DFT results

According to PET-OMat-S (machine-learned potential), NbCo₂Ga (P4/mmm) (remark: without LO-TO splitting) has a highest Γ-point phonon frequency of 229 cm^-1.
At the GGA-PBE level, 3R-ScAgO₂ shows a calculated Eg^dir of 2.985 eV.
According to r²SCAN, ordered W₀.₆Mo₀.₄N (Cm) (-1% isotropic strain within the (100) plane) has a cell parameter a of 7.630 Å, a cell length b of 2.830 Å, a cell length c of 9.858 Å, a calculated density of 13.44 g/cm3, a mean nearest-neighbour (NN) spacing of 2.138 Å and a shortest N–neighbor distance in the first coordination shell of 2.117 Å.
According to r²SCAN, YbPd₂Pb₂ (I4/mmm) (at a pressure of 3 GPa) has a N(E) within ~0.2 eV of EF of 0.412 states/eV per atom.